Task: estimate the DFT-HSE06 result for a substitutional chlorine impurity at the selenium site in VSnS3Se (No. 46) (with 16.7% chlorine).
Answer: total spin magnetic moment of the cell 7.296 μB and largest local spin magnetic moment μ_spin 1.671 μB